formula, space group, system, theory, remark, result
cubic Ti2TcNi, Fm-3m, -, r2SCAN, -, net magnetization 0.00 μ_B/atom
tetragonal Cu2CdSiSe4, I-42m, (001) face, r2SCAN, -, specific surface energy 0.30 J m⁻²
tetragonal SrBiS2F, P4/nmm, -, the Bethe-Salpeter equation for an X-ray absorption spectrum (on r2SCAN's bands), -, σ_abs at the first F K-edge XAS peak (BSE) 0.49 Mb
cubic Pr12MgNi6, Im-3, "(110) face, ISPIN = 1", r2SCAN, -, WF 3.11 eV
zinc-blende InBi, -, -, PBEsol, -, K_0 36 GPa
rhombohedral Lu6MoO12, R-3, -, HSE06, -, calculated smallest direct gap 3.49 eV
monoclinic BaSr4O5, C2/m, -, r2SCAN+rVV10, -, K_0 91 GPa
triclinic Ca5Mo2N7, P-1, -, r2SCAN, without LO-TO splitting, maximum zone-center phonon frequency (no LO-TO splitting) 899 cm^-1
monoclinic La3NiPd, C2/m, -, r2SCAN+rVV10, the magnetic order is undecided, net magnetization 0.13 μ_B/atom
trigonal AlThSbO6, P312, -, perturbation theory (r2SCAN), -, high-frequency dielectric constant ε_∞ used in the AMSET calculation 3.7
tetragonal CdZnTe2, I-42d, (102) face, r2SCAN+rVV10, -, specific surface energy 0.40 J m⁻²
orthorhombic MgBe2Te3, Cmc2_1, temperature: 300, r2SCAN, -, "phonon thermal conductivity κ_ph in the direction where it is highest, from the Boltzmann equation with r2SCAN at 300 K 18.36 W/(m K); average lattice thermal conductivity κ_L at 300 K without isotope scattering (Boltzmann transport equation, r2SCAN) 20.33 W/(m K); τ_4ph⁻¹/τ_tot⁻¹ for heat-carrying modes (r2SCAN-BTE, T = 300 K) 11.6 %; thermal-conductivity-weighted median phonon mean free path at 300 K from r2SCAN BTE calculations 122.6 nm; BTE-calculated LTC along the a axis at 300 K using r2SCAN 15.45 W/(m K); lattice thermal conductivity along the b axis at 300 K (BTE, r2SCAN) 17.10 W/(m K)"
Fe4Ni5, I4/mmm, -, r2SCAN, -, theoretical density 8.53 g/cc; signed distance to the hull of all other phases (positive above) 30 meV/atom; cohesive energy of the solid 4.74 eV atom⁻¹; total DOS at the Fermi energy 0.98 per eV per atom
orthorhombic WPt2, Immm, -, "Eliashberg theory (on r2SCAN's linear response, with PBEsol's spin-orbit correction)", -, "Sommerfeld coefficient γ (r2SCAN, SOC-corrected where applicable) 6.26 mJ/(mol K²); anisotropic Eliashberg Tc with the r2SCAN functional (incl. SOC correction, if any) 2.6 K; electron-phonon coupling constant 0.53; r2SCAN superconducting transition temperature from isotropic Eliashberg theory including any spin-orbit correction 1.4 K; London magnetic penetration depth of the defect-free crystal (r2SCAN plus any SOC correction) 43 nm; ξ_0 (clean limit, r2SCAN + any SOC correction) 357 nm"
monoclinic Zr4N3, C2/m, -, r2SCAN, -, G-modulus 111 GPa; elastic modulus 284 GPa
tetragonal GaSiO3, I4_1/a, (112) face, r2SCAN, may be polar, specific surface energy 0.92 J m⁻²
rhombohedral Ag3BiTe3, R-3, -, r2SCAN, -, formation energy from the elements -0.13 eV atom⁻¹
orthorhombic MnCo6Si, Amm2, (122) face, r2SCAN, -, specific surface energy 2.20 J m⁻²
CdGaAsS, Pmn21, -, HSE06, -, calculated smallest direct gap 1.49 eV
Cu2ZnSiSe2S2, P1, (011) surface, r2SCAN, -, specific surface energy 0.45 J m⁻²
Y4SbSe3, R-3m, -, r2SCAN, -, rms group velocity of electrons at the Fermi energy 7.02 10⁵ m/s; plasma frequency along the a axis 4.76 eV; b-axis plasma energy ħω_p 4.76 eV; plasma frequency for light polarized along c 3.90 eV
cubic Zr2TcRu, Fm-3m, -, r2SCAN, -, formation energy from the elements -0.59 eV atom⁻¹
tetragonal Sr2GdCu2TaO8, I4/mcm, -, r2SCAN+U, -, formation energy from the elements -2.73 eV atom⁻¹
trigonal SnH6S2Cl6, P321, (11-22) face, r2SCAN+rVV10, perhaps lowered by a distortion, specific surface energy 0.14 J m⁻²